## Zr2VAl3 (R-3m), spins alternating (0001) planes
DFT (LDA) results
net moment: 0.00 μB per atom

## 2H delafossite CuCrO2, moments alternating up-down-up-down
DD-PBE0 results
net moment: 0.00 μB per atom